Simulation summary

compound, space group, theory, result, measured
half-Heusler LiMgSb, -, PBEsol, volumetric mass density 3.53 g cm⁻³, -
SrGa2I4, "I4/mmm, no. 139", r2SCAN+rVV10, volumetric mass density 4.42 g cm⁻³; atomization energy per atom 2.94 eV atom⁻¹, -
CrO(OH), Pmn21, r2SCAN+rVV10, volumetric mass density 4.57 g cm⁻³; atomization energy per atom 4.93 eV atom⁻¹, "CrO(OH) (bracewellite, Pnma): density = 4.286 g/cm³ (calculated from X-ray cell)"
YRu2B2, "I4/mmm, no. 139", r2SCAN, volumetric mass density 7.05 g cm⁻³; E_compound − E_competing phases 63 meV atom⁻¹; atomization energy per atom 6.37 eV atom⁻¹; N(EF) 0.37 per eV per atom, -
MgMoO4, "P-43m, no. 215", r2SCAN, volumetric mass density 3.81 g cm⁻³; atomization energy per atom 5.50 eV atom⁻¹, -
TiRuBe2, Fm-3m, PBE, volumetric mass density 6.05 g cm⁻³; E_compound − E_competing phases 166 meV atom⁻¹; atomization energy per atom 5.16 eV atom⁻¹; N(EF) 0.74 per eV per atom, -
CaPbSn, "Cmcm, no. 63", r2SCAN, volumetric mass density 6.95 g cm⁻³; E_compound − E_competing phases 77 meV atom⁻¹; atomization energy per atom 3.17 eV atom⁻¹; N(EF) 0.50 per eV per atom, -
Cs4TeS5, "P1, no. 1", r2SCAN, volumetric mass density 3.75 g cm⁻³; E_compound − E_competing phases 0 meV atom⁻¹; atomization energy per atom 2.98 eV atom⁻¹, -
NaBiTe2, R-3m, r2SCAN+rVV10, volumetric mass density 6.26 g cm⁻³; E_compound − E_competing phases -63 meV atom⁻¹; atomization energy per atom 2.80 eV atom⁻¹, -
Ac3Pt, P-3m1, PBEsol, volumetric mass density 9.39 g cm⁻³; N(EF) 1.33 per eV per atom, -
LuMgF5, "P212121, no. 19", r2SCAN, volumetric mass density 6.26 g cm⁻³; E_compound − E_competing phases 87 meV atom⁻¹; atomization energy per atom 5.56 eV atom⁻¹, -
C40 NbSi2, P6222, r2SCAN+rVV10, volumetric mass density 5.69 g cm⁻³; E_compound − E_competing phases -144 meV atom⁻¹; atomization energy per atom 6.03 eV atom⁻¹; N(EF) 0.34 per eV per atom, "density = 5.7 g/cm³ (hexagonal, 298 K)"
KF2, "C2/m, no. 12", r2SCAN+rVV10, volumetric mass density 2.74 g cm⁻³; atomization energy per atom 2.93 eV atom⁻¹, -
Ti5Ru4Cu4, I4/mmm, r2SCAN, volumetric mass density 8.37 g cm⁻³; E_compound − E_competing phases 35 meV atom⁻¹; atomization energy per atom 5.45 eV atom⁻¹; N(EF) 0.36 per eV per atom, -
Tm3ScTe6, C2/m, PBE0, volumetric mass density 6.74 g cm⁻³, -
Ti5OsSb, "R3m, no. 160", r2SCAN, volumetric mass density 7.83 g cm⁻³; E_compound − E_competing phases 177 meV atom⁻¹; atomization energy per atom 5.19 eV atom⁻¹; N(EF) 0.47 per eV per atom, -